MgAl2SiP4 (Pc) | DFT-r2SCAN | density: 2.30 g/cm³ | energy above competing phases: 24 meV/atom | cohesive energy: 4.00 eV/atom